Simulation summary

compound & space group & functional & elastic tensor component C44 [GPa] & ν (Hill average) & polycrystalline longitudinal sound velocity [km s⁻¹] & speed of sound (shear waves, polycrystal) [km s⁻¹] & Debye temperature (elastic) [K] \\
\hline
HgZnSe2 & #122 & r2SCAN meta-GGA & 29.49 & 0.338 & 3.538 & 1.750 & 197.8 \\